Relaxed structures from a DFT study of B on Si's site at the Si core of the 30° Shockley partial in SiC (F-43m)

They can include metastable forms and reference structures, such as a clean host or a free molecule. Learned potentials proposed many of the starting structures, and made any amorphous part.

The defect in the dipole's cell (BC288Si287, charge -1), relaxed in r2SCAN:
576
Lattice="16.4965 -15.1155 0.7512 15.6266 15.1155 -0.6638 0 0 12.3218" pbc="T T T"
C 9.608 7.232 -0.273
Si 20.346 5.343 -0.167
C 20.323 7.224 -0.173
Si 11.403 7.861 -0.189
Si 22.096 7.851 -0.228
C 11.42 9.756 -0.167
C 16.857 2.197 -0.056
Si 13.275 2.826 -0.091
Si 18.625 2.828 -0.08
C 13.224 4.711 -0.142
C 18.575 4.713 -0.125
Si 15.006 5.338 -0.122
C 14.988 7.224 -0.132
Si 16.769 7.85 -0.128
C 16.772 9.736 -0.104
Si 13.215 10.377 -0.106
Si 18.549 10.36 -0.123
C 18.569 12.246 -0.071
Si 11.669 0.3 0.041
C 13.26 12.266 -0.033
Si 15.058 12.9 -0.016
C 9.975 -0.363 0.115
Si 9.989 -2.254 0.229
Si 20.643 -2.181 0.185
C 22.523 -5.328 0.316
C 24.328 -2.755 0.322
Si 8.254 -4.819 0.366
Si 24.318 -4.667 0.385
C 8.274 -2.997 0.36
C 6.465 -5.396 0.452
Si 4.705 -2.236 0.547
Si 26.146 -2.129 0.649
C 4.734 -0.338 0.658
Si 3.046 0.318 0.744
C 31.667 -0.32 0.85
B 24.77 0.566 0.837
Si 29.9 0.317 0.908
C 3.237 2.21 0.914
C 26.27 -0.247 0.951
Si 5.057 2.821 0.974
Si 26.505 2.864 1.133
C 5.098 4.715 1.058
C 24.784 2.218 1.232
C 26.543 4.752 1.166
Si 6.904 5.323 1.189
Si 8.708 7.88 1.24
C 7.368 -0.503 1.26
C 8.786 2.146 1.317
C 10.525 4.703 1.328
Si 23 5.378 1.292
C 22.985 7.251 1.299
Si 10.566 2.811 1.384
Si 21.278 2.842 1.4
C 15.905 4.711 1.427
C 21.236 4.728 1.365
Si 12.315 5.337 1.381
Si 17.682 5.338 1.416
C 12.304 7.228 1.364
C 17.659 7.223 1.407
Si 19.435 7.847 1.379
Si 14.093 7.854 1.405
C 14.106 9.742 1.431
C 19.431 9.729 1.399
Si 15.891 10.37 1.447
C 23.316 -0.217 1.482
C 14.183 2.196 1.473
C 19.516 2.206 1.465
Si 15.957 2.825 1.473
C 15.933 12.259 1.508
Si 17.718 12.894 1.496
C 12.528 -0.325 1.619
C 17.846 -0.316 1.585
Si 9.001 0.269 1.571
Si 14.285 0.31 1.582
Si 19.607 0.319 1.555
C 14.395 -12.903 1.695
Si 16.178 -12.274 1.673
C 16.23 -10.381 1.732
Si 18.016 -9.753 1.743
Si 16.222 -4.718 1.738
C 16.175 -2.833 1.688
Si 12.612 -2.211 1.706
Si 17.947 -2.2 1.684
Si 12.684 -9.746 1.779
C 12.69 -7.861 1.797
C 18.035 -7.86 1.765
Si 14.463 -7.234 1.766
Si 19.824 -7.23 1.8
C 14.447 -5.348 1.753
C 19.822 -5.335 1.78
Si 10.889 -4.737 1.816
Si 21.615 -4.687 1.827
C 10.857 -2.854 1.781
C 21.592 -2.79 1.76
Si 7.359 -2.305 1.841
Si 23.393 -2.084 1.775
C 23.416 -7.883 1.918
Si 9.137 -7.254 1.897
C 9.126 -5.382 1.909
C 25.219 -5.326 1.963
Si 5.577 -4.767 2.008
C 5.59 -2.894 2.037
Si 27.019 -4.708 2.111
Si 5.796 0.273 2.114
C 27.052 -2.813 2.191
Si 28.864 -2.2 2.266
C 2.187 -0.326 2.276
Si 0.437 0.315 2.325
C 28.969 -0.308 2.425
Si 27.18 0.342 2.493
C 5.988 2.154 2.505
C 27.369 2.231 2.651
Si 25.659 5.366 2.725
Si 7.816 2.746 2.78
Si 23.92 2.856 2.775
C 7.813 4.665 2.766
C 23.89 4.749 2.798
Si 9.607 5.324 2.841
C 9.608 7.231 2.807
C 22.166 2.222 2.932
C 13.22 4.708 2.939
Si 20.347 5.345 2.912
C 14.988 7.225 2.948
C 20.325 7.228 2.908
Si 11.403 7.861 2.889
Si 22.097 7.863 2.851
C 11.42 9.755 2.909
Si 22.308 0.341 2.984
C 11.484 2.184 2.967
C 16.859 2.198 3.025
Si 13.268 2.82 2.991
Si 18.626 2.829 2.999
C 18.576 4.715 2.956
Si 15.005 5.337 2.959
Si 16.77 7.852 2.952
C 16.777 9.741 2.977
Si 13.215 10.376 2.971
Si 18.558 10.366 2.957
C 13.259 12.265 3.041
C 18.599 12.258 3.008
C 15.195 -0.32 3.129
C 20.526 -0.3 3.093
Si 11.587 0.302 3.133
Si 16.952 0.312 3.109
Si 15.053 12.899 3.061
C 17.058 -12.904 3.201
Si 18.853 -12.275 3.212
C 13.513 -2.841 3.245
C 18.864 -2.827 3.246
Si 15.276 -2.205 3.216
C 9.792 -0.343 3.216
Si 13.514 -12.271 3.254
C 13.564 -10.378 3.304
C 18.905 -10.383 3.283
Si 15.342 -9.751 3.281
Si 20.701 -9.761 3.338
C 15.355 -7.861 3.302
Si 11.801 -7.242 3.349
Si 17.136 -7.233 3.301
C 11.787 -5.361 3.341
C 17.124 -5.345 3.287
Si 13.553 -4.725 3.293
Si 18.908 -4.713 3.302
Si 9.945 -2.221 3.314
Si 20.646 -2.179 3.253
C 10.032 -7.876 3.409
C 20.722 -7.864 3.354
Si 22.517 -7.234 3.429
C 22.523 -5.327 3.397
C 24.33 -2.755 3.412
C 6.456 -5.376 3.534
Si 8.219 -4.739 3.452
Si 24.318 -4.669 3.465
C 8.181 -2.819 3.452
Si 4.766 -2.244 3.624
Si 26.149 -2.164 3.733
C 4.944 -0.35 3.715
Si 3.141 0.303 3.807
C 31.65 -0.321 3.923
C 26.302 -0.285 4.047
Si 29.896 0.319 3.969
C 3.259 2.198 3.988
Si 5.071 2.81 4.048
C 5.104 4.709 4.131
Si 26.52 2.888 4.216
C 24.752 2.341 4.336
C 26.545 4.763 4.253
Si 6.906 5.321 4.266
Si 8.709 7.878 4.32
C 8.751 2.127 4.417
C 10.518 4.694 4.411
C 21.239 4.723 4.442
Si 23.003 5.369 4.355
C 12.301 7.226 4.444
C 22.987 7.244 4.367
C 19.521 2.204 4.544
Si 10.553 2.797 4.471
Si 21.283 2.837 4.474
C 15.905 4.711 4.507
Si 12.311 5.333 4.462
Si 17.682 5.337 4.496
C 17.658 7.222 4.488
Si 19.434 7.846 4.459
Si 14.091 7.853 4.485
C 14.104 9.744 4.511
C 19.429 9.727 4.483
Si 15.891 10.371 4.526
C 23.091 -0.311 4.568
Si 14.287 0.309 4.644
Si 19.618 0.319 4.625
C 14.185 2.196 4.55
Si 15.957 2.825 4.552
C 15.931 12.261 4.584
Si 17.718 12.896 4.569
C 12.534 -0.328 4.667
C 17.854 -0.317 4.663
Si 24.729 0.524 4.675
C 14.393 -12.901 4.773
Si 16.175 -12.271 4.752
C 16.228 -10.38 4.812
Si 18.013 -9.752 4.823
C 18.031 -7.862 4.845
Si 14.465 -7.232 4.847
C 14.448 -5.347 4.835
Si 16.223 -4.718 4.82
C 10.857 -2.859 4.835
C 16.177 -2.833 4.77
C 21.561 -2.821 4.842
Si 12.612 -2.213 4.773
Si 17.95 -2.201 4.764
Si 8.929 0.261 4.823
Si 12.688 -9.741 4.861
C 12.691 -7.857 4.88
Si 19.82 -7.235 4.88
C 19.813 -5.345 4.861
Si 10.89 -4.741 4.882
Si 21.601 -4.707 4.908
Si 23.34 -2.154 4.86
C 23.416 -7.884 4.997
Si 9.138 -7.257 4.955
C 9.127 -5.387 4.954
C 25.22 -5.328 5.044
Si 5.574 -4.772 5.1
C 5.577 -2.903 5.15
Si 7.337 -2.298 5.102
Si 27.025 -4.72 5.192
C 27.066 -2.831 5.271
Si 28.879 -2.213 5.345
C 2.194 -0.323 5.322
Si 0.436 0.315 5.383
Si 5.719 0.29 5.367
C 29.026 -0.322 5.501
Si 27.291 0.322 5.589
C 5.955 2.178 5.603
C 7.34 -0.49 5.681
C 27.378 2.224 5.729
C 7.807 4.673 5.848
Si 25.66 5.388 5.812
Si 7.797 2.761 5.871
Si 23.895 2.942 5.903
C 23.879 4.798 5.894
Si 9.605 5.325 5.922
C 9.608 7.231 5.888
Si 22.097 7.848 5.93
C 11.501 2.186 6.045
C 22.167 2.223 6.021
C 13.224 4.712 6.019
C 18.576 4.712 6.035
Si 15.006 5.338 6.039
Si 20.348 5.341 5.992
C 14.987 7.225 6.028
C 20.324 7.222 5.987
Si 11.403 7.859 5.972
Si 16.768 7.85 6.032
C 11.42 9.754 5.995
Si 18.548 10.36 6.038
Si 22.232 0.329 6.119
C 16.858 2.197 6.105
Si 13.275 2.826 6.069
Si 18.626 2.827 6.079
C 16.771 9.737 6.057
Si 13.216 10.376 6.056
C 18.568 12.246 6.089
C 13.261 12.267 6.129
Si 15.06 12.9 6.146
C 15.181 -0.319 6.209
C 20.492 -0.31 6.198
Si 11.669 0.3 6.202
Si 16.947 0.311 6.189
C 17.059 -12.905 6.276
Si 13.524 -12.268 6.334
Si 18.856 -12.276 6.288
C 13.504 -2.835 6.326
C 18.858 -2.832 6.329
Si 15.27 -2.204 6.296
Si 20.636 -2.193 6.343
C 9.975 -0.363 6.276
C 13.567 -10.377 6.385
C 18.906 -10.384 6.358
Si 15.345 -9.751 6.362
Si 20.703 -9.766 6.415
C 15.356 -7.862 6.383
C 20.722 -7.867 6.434
Si 11.799 -7.232 6.431
Si 17.136 -7.234 6.382
C 11.779 -5.35 6.422
C 17.123 -5.347 6.368
Si 13.549 -4.72 6.374
Si 18.905 -4.717 6.384
Si 9.989 -2.254 6.39
C 10.025 -7.852 6.491
Si 22.517 -7.237 6.51
C 22.523 -5.33 6.478
Si 8.255 -4.82 6.526
Si 24.319 -4.674 6.547
C 8.274 -2.997 6.521
C 24.331 -2.75 6.491
C 6.466 -5.398 6.612
Si 4.705 -2.236 6.708
Si 26.178 -2.182 6.814
C 4.733 -0.338 6.818
Si 3.045 0.318 6.904
C 31.67 -0.32 7.01
Si 24.772 0.526 7.041
C 26.417 -0.317 7.135
Si 29.907 0.317 7.071
C 3.236 2.21 7.075
Si 5.056 2.821 7.135
C 5.098 4.714 7.219
Si 26.536 2.898 7.304
C 26.551 4.77 7.329
Si 6.904 5.321 7.35
C 7.368 -0.503 7.42
C 24.781 2.34 7.425
Si 8.708 7.877 7.402
C 8.785 2.145 7.478
Si 10.566 2.811 7.545
C 10.525 4.702 7.489
C 21.237 4.726 7.526
Si 12.315 5.336 7.542
Si 22.998 5.382 7.457
C 12.304 7.227 7.526
C 22.985 7.253 7.459
Si 19.436 7.847 7.539
C 14.184 2.196 7.633
C 19.517 2.204 7.626
Si 15.957 2.824 7.634
Si 21.277 2.841 7.567
C 15.906 4.71 7.587
Si 17.682 5.337 7.576
C 17.659 7.222 7.567
Si 14.093 7.853 7.566
C 14.106 9.742 7.593
C 19.431 9.729 7.559
Si 15.891 10.37 7.608
C 17.844 -0.318 7.747
C 23.198 -0.274 7.679
Si 9.001 0.269 7.732
Si 14.286 0.31 7.743
Si 19.601 0.319 7.723
C 15.932 12.26 7.67
Si 17.718 12.894 7.658
Si 16.179 -12.274 7.834
C 16.174 -2.833 7.849
Si 17.945 -2.202 7.846
C 12.529 -0.325 7.78
C 14.395 -12.903 7.856
C 16.23 -10.382 7.892
Si 18.016 -9.754 7.904
Si 12.692 -9.737 7.941
C 18.033 -7.863 7.926
Si 14.466 -7.231 7.927
C 14.448 -5.347 7.914
C 19.816 -5.342 7.941
Si 16.222 -4.718 7.899
C 10.857 -2.853 7.941
C 21.575 -2.81 7.923
Si 12.612 -2.21 7.867
C 12.693 -7.855 7.958
Si 19.822 -7.235 7.961
Si 10.889 -4.736 7.977
Si 21.606 -4.702 7.99
Si 7.359 -2.306 8.001
Si 23.366 -2.138 7.956
C 23.415 -7.885 8.08
Si 9.137 -7.252 8.058
C 9.126 -5.381 8.07
C 25.218 -5.329 8.126
Si 5.578 -4.768 8.168
C 5.59 -2.895 8.197
Si 27.022 -4.721 8.28
Si 5.795 0.273 8.275
C 27.058 -2.83 8.366
Si 28.871 -2.206 8.435
C 2.187 -0.326 8.437
Si 0.438 0.315 8.489
C 28.997 -0.313 8.602
Si 27.231 0.338 8.704
C 5.988 2.153 8.666
C 27.375 2.232 8.816
Si 7.816 2.746 8.941
C 7.813 4.665 8.927
Si 25.659 5.374 8.894
Si 23.905 2.89 8.989
C 23.884 4.768 8.973
Si 9.607 5.323 9.002
C 9.608 7.229 8.969
Si 22.097 7.864 9.013
C 11.484 2.184 9.128
C 22.165 2.222 9.1
C 13.22 4.708 9.1
C 18.576 4.715 9.117
Si 15.005 5.336 9.12
Si 20.348 5.345 9.075
C 14.988 7.224 9.109
C 20.325 7.228 9.068
Si 11.403 7.858 9.054
Si 16.77 7.851 9.113
C 16.777 9.74 9.137
C 11.421 9.752 9.076
Si 13.215 10.374 9.136
Si 18.559 10.366 9.118
Si 22.279 0.341 9.201
C 16.86 2.198 9.186
Si 13.269 2.82 9.152
Si 18.626 2.829 9.163
C 13.261 12.263 9.208
C 18.599 12.258 9.169
Si 15.055 12.898 9.226
C 15.196 -0.32 9.291
C 20.514 -0.303 9.267
Si 11.587 0.302 9.294
Si 16.953 0.312 9.274
C 17.059 -12.904 9.362
Si 13.522 -12.268 9.42
Si 18.853 -12.275 9.373
C 18.905 -10.384 9.444
Si 15.344 -9.75 9.443
C 17.123 -5.345 9.448
C 13.513 -2.84 9.406
C 18.86 -2.829 9.407
Si 15.276 -2.205 9.378
Si 20.639 -2.185 9.423
C 9.792 -0.343 9.377
C 13.567 -10.376 9.466
Si 20.7 -9.762 9.499
C 15.355 -7.86 9.463
C 20.721 -7.866 9.516
Si 11.802 -7.239 9.511
Si 17.136 -7.233 9.463
C 11.787 -5.359 9.502
Si 13.554 -4.724 9.455
Si 18.905 -4.716 9.464
Si 9.945 -2.22 9.475
C 10.032 -7.871 9.571
Si 22.516 -7.236 9.591
C 22.52 -5.331 9.559
Si 8.219 -4.738 9.614
Si 24.316 -4.674 9.63
C 8.181 -2.819 9.613
C 24.32 -2.759 9.576
C 6.457 -5.375 9.695
Si 4.767 -2.245 9.784
Si 26.145 -2.158 9.904
C 4.945 -0.35 9.876
Si 3.142 0.303 9.969
C 31.656 -0.322 10.09
Si 29.905 0.318 10.147
C 3.259 2.198 10.149
C 26.29 -0.277 10.22
Si 5.071 2.81 10.209
C 5.104 4.709 10.292
Si 26.518 2.886 10.389
C 26.545 4.763 10.415
Si 6.906 5.322 10.427
C 24.754 2.335 10.513
Si 23 5.375 10.531
C 22.986 7.249 10.533
Si 8.709 7.879 10.482
C 8.751 2.127 10.578
Si 10.553 2.797 10.633
Si 21.281 2.84 10.649
C 10.518 4.694 10.572
C 21.237 4.727 10.606
Si 12.311 5.332 10.623
C 12.302 7.224 10.607
C 17.658 7.222 10.648
Si 19.434 7.846 10.621
Si 14.092 7.852 10.647
C 19.429 9.727 10.644
C 23.103 -0.309 10.747
C 14.185 2.195 10.711
C 19.52 2.205 10.707
Si 15.957 2.825 10.713
C 15.905 4.711 10.667
Si 17.681 5.337 10.657
C 14.105 9.742 10.673
Si 15.891 10.37 10.688
C 15.933 12.26 10.746
Si 17.719 12.895 10.73
C 12.534 -0.328 10.828
C 17.855 -0.316 10.829
Si 14.287 0.309 10.806
Si 19.621 0.32 10.803
C 14.398 -12.902 10.936
Si 16.177 -12.271 10.915
C 16.177 -2.832 10.932
Si 12.612 -2.213 10.934
Si 17.95 -2.2 10.928
C 16.229 -10.38 10.973
Si 18.014 -9.751 10.984
Si 12.688 -9.741 11.024
C 12.692 -7.857 11.041
C 18.031 -7.861 11.006
Si 14.465 -7.232 11.009
Si 19.82 -7.234 11.042
C 14.448 -5.347 10.997
C 19.812 -5.345 11.022
Si 10.89 -4.74 11.044
Si 16.223 -4.718 10.981
C 10.857 -2.858 10.997
C 21.559 -2.821 11.004
Si 23.339 -2.15 11.033
Si 8.929 0.261 10.984
Si 24.726 0.532 10.968
Si 9.137 -7.256 11.119
C 9.127 -5.386 11.115
Si 21.6 -4.706 11.071
C 23.416 -7.884 11.158
C 25.22 -5.329 11.206
Si 5.574 -4.772 11.262
C 5.577 -2.903 11.311
Si 7.337 -2.298 11.263
Si 27.021 -4.712 11.357
C 27.058 -2.822 11.438
Si 28.872 -2.21 11.51
C 2.197 -0.323 11.485
Si 0.44 0.315 11.548
Si 5.72 0.29 11.528
C 29.014 -0.32 11.67
C 7.34 -0.49 11.842
Si 27.266 0.325 11.776
C 5.956 2.178 11.764
C 27.384 2.225 11.888
Si 7.797 2.761 12.032
C 7.808 4.674 12.009
Si 25.655 5.382 11.977
Si 23.906 2.917 12.089
C 23.879 4.789 12.06
Si 9.605 5.326 12.083
C 11.501 2.186 12.206
C 22.166 2.227 12.182
Si 22.287 0.335 12.315
C 17.061 -12.905 12.438
Si 18.857 -12.276 12.449
C 15.18 -0.319 12.371
C 20.514 -0.301 12.365
Si 16.946 0.311 12.352
Si 13.523 -12.269 12.496
C 13.568 -10.377 12.546
C 18.906 -10.384 12.52
Si 15.344 -9.75 12.524
C 15.356 -7.861 12.544
Si 17.137 -7.233 12.544
C 17.125 -5.345 12.529
Si 13.549 -4.721 12.536
Si 18.907 -4.713 12.545
C 13.503 -2.835 12.487
C 18.863 -2.828 12.49
Si 15.27 -2.204 12.458
Si 20.703 -9.765 12.576
C 20.723 -7.866 12.595
Si 11.798 -7.235 12.592
C 11.778 -5.352 12.583
C 10.025 -7.854 12.652
Si 22.517 -7.235 12.671
